Calculations on orthorhombic LaTaSe4 (Cmc2_1) with PET-OMat-S (machine-learned potential) yield a lowest optical phonon frequency at Γ (imaginary shown as negative) of -75.82 cm⁻¹.